Simulation summary

Calculations on HfZr2O (space group Pnna) with r2SCAN meta-GGA yield a formation energy of -1.48 eV/atom.
With r²SCAN+rVV10, we obtain for Dy1 Na3 Nd2 Se6 (space group C2/m) (remark: 4f levels left out) an energy above hull of 3 meV/atom and a density of 5.24 g/cm³.
With r2SCAN meta-GGA, we obtain for Cd1 Ce1 Sn2 (space group P4/mmm) an interband ε2 (3 eV) of 12 and an interband ε2 (5 eV) of 7.3.
With r2SCAN meta-GGA, we obtain for Pr2Pt2In (space group P4/mbm) a reflectance (450 nm) of 47 %, a reflectance (550 nm) of 47 %, a reflectance (633 nm) of 52 % and a reflectance (650 nm) of 52 %.
With r²SCAN+U+rVV10, we obtain for Cu1 I4 Ni1 (space group C2) a nearest neighbours (Cu–I) of 2.56 Å and a nearest neighbours (Ni–I) of 2.57 Å.
Calculations on Rb2Ra2O3 (space group C2/m) with r²SCAN+rVV10 yield an electrons per atom (filled shells, Rb 4p) of 6.0, a band centre from the valence band top (filled shells, Rb 4p) of -11.12 eV, an electrons per atom (filled shells, O 2p) of 5.4 and a band centre from the valence band top (filled shells, O 2p) of -0.97 eV.
Calculations on C16H9N3O2S2 (space group P21) with r²SCAN+rVV10 yield an energy above hull of 367 meV/atom, a cohesive energy of 5.27 eV/atom and a density of 1.59 g/cm³.
With r²SCAN+U, we obtain for Ag2 Cr1 F7 (space group C2/c) a mean spins with what they induce (Ag) of 0.50 μB and a mean spins with what they induce (Cr) of 2 μB.
Calculations on Cu1 Te3 Tl1 U1 (space group Cmcm) with r²SCAN+rVV10 yield a magnetisation of 0.13 T.
With r²SCAN+rVV10 shifted to the HSE06 gap, we obtain for Cs2ZrI5Br (space group I4mm) a refractive index at long wavelengths of 2.09, an electronic permittivity of 4.39, a refractive index at 589 nm of 2.26, a birefringence at long wavelengths of 0.037, a birefringence at 589 nm of 0.058 and an onset of direct absorption at 1 per μm of 2.72 eV.
With r²SCAN+U, we obtain for CsCoPuCl6 (space group C2) a quadrupole coupling size (Co) of 79.8 MHz and a highest NQR line (Co) of 17.1 MHz.
Calculations on C14H14Sn (space group P-1) with r²SCAN+rVV10 shifted to the HSE06 gap yield an onset of direct absorption at 1 per μm of 3.60 eV, a calculated onset above band gap of 0.13 eV, an onset of direct absorption at 10 per μm of 3.65 eV, a direct absorption at 589 nm of 0.00 per μm and an efficiency of an ideal solar cell 0.5 μm thick by direct absorption of 0.9 %.